Computed values

With WC, we obtain for NiPdRhZr [Pmmm, No. 47] a density of states within about 0.4 eV of the Fermi level of 0.813 states/eV per atom, a spin polarisation near the Fermi level of -11.62 % and a largest spin moment on one atom of 0.186 μB.
With hybrid DFT (HSE06), we obtain for Pd-site In (4-fold site) in Pd6Si4Zr [P-6m2, No. 187] (on 1 of 18 sublattice sites) a density of states within about 0.4 eV of the Fermi level of 0.282 states/eV per atom.
With GFN1-xTB (tight binding), we obtain for ordered Ge1.5Si3.5C [P3m1, No. 156] a density of states within about 0.4 eV of the Fermi level of 0.145 states/eV per atom.
With DFT (LDA), we obtain for a neutral Se monovacancy (site 4 of 4) in NbS2Se2W [P3m1, No. 156] (supercell size: 48 atoms) a density of states within about 0.4 eV of the Fermi level of 0.329 states/eV per atom.